DFT results

monoclinic HfO₂, nearest-neighbor S_O–Nb_Hf pair, in its lowest form at each charge by DFT (r2SCAN) (remark: the supercell may bias an open shell's anisotropy; not checked against measurements) => formation energy shift per percent of tensile biaxial (001) strain, q = -1, at E_F = E_V -302 meV/%, slope of defect formation energy vs. tensile strain, uniaxial stress along [100], charge -1, Fermi level at the valence band edge -68 meV/%
α-Al2O3 [R-3c], In on Al's site, in its lowest form at each charge by hybrid DFT (HSE06) (remark: the supercell may bias an open shell's anisotropy; not checked against measurements) => formation energy shift per percent of tensile biaxial (001) strain, q = +1, at E_F = E_V -247 meV/%, rate of change of the formation energy with uniaxial-stress tensile strain along [100], q = +1, Fermi energy at the valence band edge, lowest value over orientations -99 meV/%, formation energy change per unit tensile strain under [100] uniaxial stress, highest value over orientations, q = +1, E_F at the valence band maximum -81 meV/%
rutile SnO₂ [P4₂/mnm, #136], nearest-neighbor Sb_Sn–Ga_Sn pair, in its lowest form at each charge by hybrid DFT (HSE06) (remark: the pair may not be bound; the supercell may bias an open shell's anisotropy; not checked against measurements) => formation energy shift per percent of tensile biaxial (001) strain, q = +2, at E_F = E_V 51 meV/%, slope of defect formation energy vs. tensile strain, uniaxial stress along [100], charge +2, Fermi level at the valence band edge 11 meV/%
rhombohedral LaAlO₃ [R-3c, #167], Fe_Al, in its lowest form at each charge by DD-r2SCAN (remark: rough, as the host's stress is far from linear; the supercell may bias an open shell's anisotropy; not checked against measurements) => biaxial strain coefficient of the formation energy, (001) plane, tensile strain positive, charge state q = 0 -150 meV/%, ∂E_form/∂ε for [100] uniaxial loading with free lateral relaxation, tensile strain positive, charge 0 -35 meV/%
hafnon (HfSiO₄), nearest-neighbor La_Hf–B_Si pair, in its lowest form at each charge by DFT (r2SCAN) (remark: the supercell may bias an open shell's anisotropy; not checked against measurements) => formation energy shift per percent of tensile biaxial (001) strain, q = -1, at E_F = E_V -195 meV/%, rate of change of the formation energy with uniaxial-stress tensile strain along [100], q = -1, Fermi energy at the valence band edge, lowest value over orientations -99 meV/%, formation energy change per unit tensile strain under [100] uniaxial stress, highest value over orientations, q = -1, E_F at the valence band maximum -86 meV/%
C-type Y₂O₃, nearest-neighbor Si_Y–Hf_Y pair, in its lowest form at each charge by DD-r2SCAN (remark: the supercell may bias an open shell's anisotropy; not checked against measurements) => biaxial strain coefficient of the defect formation energy ((001) plane, tensile positive), lowest value over all orientations, charge state -1, Fermi energy at the valence-band edge -67 meV/%, biaxial strain coefficient of the defect formation energy ((001) plane, tensile positive), highest value over all orientations, charge state -1, Fermi energy at the valence-band edge 98 meV/%, rate of change of the formation energy with uniaxial-stress tensile strain along [110], q = -1, Fermi energy at the valence band edge, lowest value over orientations -46 meV/%, formation energy change per unit tensile strain under [110] uniaxial stress, highest value over orientations, q = -1, E_F at the valence band maximum 108 meV/%
α-quartz SiO₂ [P3₂21, #154], nearest-neighbor Hᵢ–Mg_Si pair, in its lowest form at each charge by DD-r2SCAN (remark: the supercell may bias an open shell's anisotropy; not checked against measurements) => biaxial strain coefficient of the formation energy, (001) plane, tensile strain positive, charge state q = 0 -125 meV/%, minimum ∂E_form/∂ε over orientations, uniaxial tension along [100] with lateral relaxation, charge state 0 -86 meV/%, rate of change of the formation energy with uniaxial-stress tensile strain along [100], q = 0, highest value over orientations -3 meV/%
monoclinic ZrO2 [P21/c], Nb on Zr's site next to Sc on Zr's site, in its lowest form at each charge by hybrid DFT (HSE06) (remark: the pair may not be bound; the supercell may bias an open shell's anisotropy; not checked against measurements) => formation energy shift per percent of tensile biaxial (001) strain, q = -2, at E_F = E_V -97 meV/%, slope of defect formation energy vs. tensile strain, uniaxial stress along [100], charge -2, Fermi level at the valence band edge -82 meV/%
beta-Ga2O3 [C2/m], Ca on Ga's site next to interstitial H, in its lowest form at each charge by hybrid DFT (HSE06) (remark: the supercell may bias an open shell's anisotropy; not checked against measurements) => formation energy shift per percent of tensile biaxial (001) strain, q = +1, at E_F = E_V -262 meV/%, slope of defect formation energy vs. tensile strain, uniaxial stress along [100], charge +1, Fermi level at the valence band edge -81 meV/%
CaF₂ [Fm-3m, #225], nearest-neighbor V_Ca–La_Ca pair, in its lowest form at each charge by DFT (r2SCAN) (remark: the supercell may bias an open shell's anisotropy; not checked against measurements) => minimum dE_f/dε over defect orientations for biaxial tensile strain in the (001) plane, charge state 0 -157 meV/%, max. slope of formation energy vs. (001) biaxial tensile strain across orientational variants of the defect, charge 0 -101 meV/%, minimum ∂E_form/∂ε over orientations, uniaxial tension along [110] with lateral relaxation, charge state 0 -54 meV/%, rate of change of the formation energy with uniaxial-stress tensile strain along [110], q = 0, highest value over orientations -27 meV/%